According to PET-OMAD-S (machine-learned potential), KBaMo6S6 (P-6) has a formation enthalpy of -0.9 eV atom⁻¹.

At the PBEsol level, Co3Pd2 (R-3m, #166) (spins ferromagnetic) shows a formation enthalpy of 0.1 eV atom⁻¹.